We ran DFT-r2SCAN on C14 Laves phase TmRu2 (spin polarization neglected) and found that its shear modulus is 45 GPa and its E is 125 GPa.

We ran DFT-r2SCAN on AlN in F-43m and found that its net magnetic moment μ is 0.00 μB/atom.

We ran DFT-r2SCAN on Os11IrSi12 in P1 and found that its calculated E_gap is 0.00 eV.

We ran r2SCAN+rVV10 on MgTe8 in C2 and found that its net magnetic moment μ is 0.00 μB/atom.

When rock-salt TiN is calculated with isotropic Eliashberg theory in PBEsol, the isotropic Migdal–Eliashberg critical temperature is 8.6 K. When it is measured, the superconducting temperature is 5.6 K (rock-salt (B1)).

We ran strained cells' levels (r2SCAN, without spin-orbit coupling) on AgThNTe in P4/nmm (temperature: 600, bands: hse06, carriers: holes, doping: 19) and found that its deformation potential constant for holes is 2.5 eV.

We ran DFT-r2SCAN on Sc3S4 in Pm-3m (spin-orbit: if heavy) and found that its lowest principal value of ρe-ph at 300 K from r2SCAN with any correction for spin-orbit interaction is 22.62 μΩ-cm, its ρ_max/ρ_min over directions (r2SCAN, SOC-corrected where applicable) is 1.00, its phonon contribution to the resistivity at 77 K from Ziman's formula with the r2SCAN functional and any spin-orbit coupling (SOC) correction is 1.82 μΩ-cm, its r2SCAN phonon-limited temperature coefficient of resistivity α at 300 K with any correction for spin-orbit coupling is 0.405 % per K, its r2SCAN Drude scattering time τ of electrons at 300 K, including any SOC correction is 15.0 fs and its plasma energy ħω_p (r2SCAN) is 3.80 eV.

When FeCrWO6 in P312 is calculated with r2SCANh, the calculated direct band gap is 2.29 eV, the density is 7.12 g cm⁻³ and the E_hull (compound itself excluded from the hull) is 48 meV per atom.

We ran DFT-r2SCAN on NiPd3O8 in P-3m1 and found that its net magnetic moment μ is 0.00 μB/atom.

We ran DFT-r2SCAN on TbAl in Pm-3m and found that its heat of formation is -0.45 eV per atom.

When Zn10Ni3O16 in P2/m is calculated with r2SCAN+U, the density is 6.20 g cm⁻³ and the E_hull (compound itself excluded from the hull) is 113 meV per atom.

We ran DD-RSH-CAM with spin-orbit coupling on AlRhO3 in P63/mmc and found that its calculated E_gap is 4.84 eV.